Calculated properties

A (100)-oriented surface of CaBiO2I (space group I4mm) (6.0 Å thick film) was studied in optB86b-vdW (remark: doubtful: it includes the strain energy of another functional's geometry), where its specific surface energy equals 0.99 J/m2.